Calculated properties

## InGaZnO₄ (amorphous, low density, 4.75 g/cm³), Zn atom (bonded to 4 O and 1 H; to 5 O without the defect; 2.03 Å from the defect) at an O vacancy holding one H (charge +1; as H on metal; the missing O was bonded to 2 In, 1 Ga and 1 Zn; nearest metals Zn at 2.1 Å, Ga at 2.2 Å, In at 2.6 Å, In at 2.7 Å and Ga at 3.3 Å)
HSE06 on r2SCAN geometries results
remark: such values missed their lab check; a learned potential made the glass
quadrupole coupling C_Q of ⁶⁷Zn: -15.4 MHz